Computed values

NaCl-type cadmium(II) sulfide, Ru_Cd center, 1 in 27; r2SCAN+rVV10 (remark: doubtful); ΔE_sub: 1.73 eV
Rb2CaThSe4 (P2/m, No. 10), neutral Th_i center, 32-atom cell; DFT-r2SCAN (remark: doubtful: the moment doesn't fit the electron count, so bands are partly filled on this k-mesh); calculated maximum bandgap in the neighbourhood of the Fermi energy: 2.054 eV; calculated ε(lowest unoccupied) − ε(highest occupied): 0.000 eV
AlGaS2F2 (Pm); DD-PBE0; calculated band gap: 6.07 eV
Zr8C3N2 (C2/m, No. 12); OFR2; DOS near EF (about ±0.4 eV): 0.413 states/eV per atom
Mn2Fe4CoPd5 (Pmm2, No. 25); PET-OMat-S (machine-learned potential) (remark: not the ground state); Debye temperature from elastic wave velocities: 279.4 K
Ge2Mg2S3Te (Cm); PET-MAD-S 1.6 (machine-learned potential); V/N: 21.8 Å³/atom
YAgSi (Pnma, No. 62), (010) slab, 8.3 Å film; DFT-HSE06; work function: 3.74 eV
PbCd2Se3 (C2/c), (010) surface, 6.2 Å film; HSE12; ionization energy: 5.03 eV